zinc blende AlP (F-43m) | PBE | hole effective mass mh* harmonically averaged over directions: 0.349 m_0
monoclinic Na₂CO₃ (C2/m), +2% [001] uniaxial strain | mBJ (remark: doubtful) | hole effective mass mh* harmonically averaged over directions: 4.118 m_0
Cd3MgSe3Te (P3m1) | PBEsol | hole effective mass mh* harmonically averaged over directions: 0.298 m_0 | G_VRH: 13.73 GPa | Hill Young's modulus EH: 37.57 GPa | stiffness matrix element C11: 66.76 GPa | stiffness matrix element C12: 39.98 GPa
triclinic InGa₃AlN₅ (P1), ordered P1 structure with 80% unlike-atom pairs | PBE | hole effective mass mh* harmonically averaged over directions: 0.388 m_0 | ΔE vs. Cm order: -2.687 meV per atom